DFT results

Task: estimate the WC result for a Ni substitutional on Cu (Ni_Cu) in chalcopyrite AlCuTe₂ (1 in 8) (remark: doubtful: it includes the strain energy of another functional's geometry).
Answer: substitution energy E_sub 0.7 eV

Task: estimate the PBEsol result for Heusler Co₂FeGe.
Answer: density of states within about 0.4 eV of the Fermi energy 1.169 states/eV per atom, degree of spin polarisation around E_F -67.26 % and maximum local spin moment 2.749 μ_B

Task: estimate the BEEF-vdW result for the (110) face of ZnRhIrSi (F4̄3m) (6.3 Å film) (remark: doubtful).
Answer: density of states within about 0.2 eV of the Fermi energy 0.489 states/eV per atom

Task: estimate the vdW-DF-C09 result for OsLiF₆ (R3̄) (remark: doubtful: it relaxed to a cell whose proportions differ from the given one's by over 8%).
Answer: volume per atom 12 Å3/atom